First-principles data

At the LAK level, the (110) surface of AlN (space group F-43m) (4.7 Å film) (remark: doubtful: it includes the strain energy of another functional's geometry) shows a surface energy of 2.57 J/m2.

According to GGA-PBEsol, the (001) scheelite-type NaO₄I surface (14.7 Å film) has a surface energy of 0.20 J/m2.

At the MACE-MPA-0 (machine-learned potential) level, the (100) C11b NbSi₂ surface (6.6 Å film) shows a surface energy of 2.02 J/m2.

At the GGA-PBEsol level, the (101̄0) Al₆SbAs₅ surface (space group P31m) (12.2 Å film) shows a surface energy of 0.71 J/m2.

According to GGA-PBE, the (111) surface of Ir2P (space group Fm-3m) (16.1 Å film) has a surface energy of 1.85 J/m2.

According to r²SCAN+D3(BJ)-ATM, the (11-20) surface of Ga5PAs4 (space group R3m) (4.0 Å film) (remark: doubtful: it includes the strain energy of another functional's geometry) has a surface energy of 0.67 J/m2.

At the GGA-PBE level, the (11-20) surface of anti-CdI2-type Ti2O (space group P-3m1) (4.5 Å film) shows a surface energy of 2.07 J/m2.

At the MACE-MPA-0 (machine-learned potential) level, the (112̄0) PbMgSSe surface (space group R3m) (6.0 Å film) shows a surface energy of 0.42 J/m2.

At the PBE+D3 level, the (11-20) surface of Al4P3As (space group R3m) (5.9 Å film) (remark: doubtful: it includes the strain energy of another functional's geometry) shows a surface energy of 1.09 J/m2.

According to PET-MAD-S 1.6 (machine-learned potential), the (010) surface of YScInN3 (space group Imm2) (9.5 Å film) has a surface energy of 1.09 J/m2.

At the rigid-ion Morse (force field) level, the (100) ordered ZrSn₀.₅Si₀.₅O₄ surface (space group I4̄m2) (3.4 Å film) shows a surface energy of 1.66 J/m2.

At the SevenNet-l3i5 (machine-learned potential) level, the (11-20) surface of Li2NbBiO6 (space group R-3) (5.3 Å film) shows a surface energy of 0.73 J/m2.